| compound | space group | case | functional | remark | result |
|---|---|---|---|---|---|
| CdPb3TeSe3 | Cm | at the lattice parameters of Pb3GeTeSe3 | DFT-PBE | - | density of states within about 0.2 eV of the Fermi level 0.031 states/eV per atom |
| K2ReCl3Br3 | R3m | - | DFT-PBE | without LO-TO splitting | top optical phonon 312 cm-1 |
| Ta4SeP | - | 2D form | DFT-PBE | - | mean distance to the nearest neighbour 2.675 Å; height between the outermost atoms 7.128 Å; lattice constant a 3.366 Å; mean distance from the P site to its 5 nearest neighbours 2.588 Å |
| PtPd2Ni | Pmm2 | - | DFT-PBE | - | calculated band gap 0.00 eV |
| Sn2ZnO3 | - | 2D form, +4% in-plane biaxial strain | PET-OMAD-S (machine-learned potential) | - | energy relative to the unstrained cell 21.81 meV/atom; mean in-plane stress, positive in tension 2.326 N/m |
| SbVAs2F2 | P-6m2 | - | rev-vdW-DF2 | - | density of states within about 0.2 eV of the Fermi level 0.544 states/eV per atom |
| Mg3ZnO4 | P4/mmm | - | DFT-PBE | doubtful: it includes the strain energy of another functional's geometry | energy relative to the Cmmm structure -0.11 meV/atom |
| HfZrTiN3 | Imm2 | - | revPBE | doubtful: it includes the strain energy of another functional's geometry | energy of formation -1.51 eV/atom |
| Pb2ZnN2 | I4/mmm | P = 10 GPa | DFT-PBEsol | - | volume 15.7 Å³/atom |
| Zr2NS | R-3m | - | SevenNet-0 (machine-learned potential) | - | shear modulus (Hill average) 56.96 GPa; Young's modulus (Hill average) 152.5 GPa; elastic constant C11 238.6 GPa; elastic constant C12 102.8 GPa; elastic constant C13 123.5 GPa; elastic constant C33 244.4 GPa |
| FeSi-type AlPt | - | - | DFT-PBEsol | - | volume 14.4 Å³/atom |
| HfZrSi2 | Pmc21 | - | DFT-PBE | - | density of states within about 0.2 eV of the Fermi level 0.250 states/eV per atom |